Simulation summary

We ran ωB97M-V//ωB97X-D3(BJ) on the gas-phase dissociative ionization e⁻ + C4F10 → CF3CFCF2CF3⁺ (rearranged) + F + 2 e⁻ (parent molecule: decafluorobutane) and found that its thermochemical threshold E_th(0 K) is 14.28 eV.